First-principles data

When interstitial Ru in wurtzite GaN (space group P63mc) (charge +1, spin 1/2, about Cs symmetry, nucleus: Ga with 4 N at 1.90 to 1.94 Å, 4.2 Å from the atom with the most spin) is calculated with hybrid DFT (HSE06) (remark: this charge is never the stable one; the isotropic part lacks core polarization), the principal value of A(⁶⁹Ga) closest to zero is 198 MHz, the ⁶⁹Ga A-tensor eigenvalue of intermediate magnitude is 198 MHz and the principal value of A(⁶⁹Ga) with the greatest magnitude is 230 MHz.
We ran hybrid DFT (HSE06) on the complex formed by In at the Ga position and Li at the Ga position in beta-gallium oxide (space group C2/m, no. 12) (charge -1, spin 1/2, on the Ga site with 4 O at a mean 1.84 Å and the Ga site with 6 O at a mean 2.00 Å, about C1 symmetry, nucleus: Ga with 6 O at 1.84 to 2.12 Å, 4.21 Å from the atom with the most spin) (remark: the isotropic part lacks core polarization) and found that its principal value of A(⁶⁹Ga) closest to zero is -6.27 MHz, its ⁶⁹Ga A-tensor eigenvalue of intermediate magnitude is -7.23 MHz and its principal value of A(⁶⁹Ga) with the greatest magnitude is -7.65 MHz.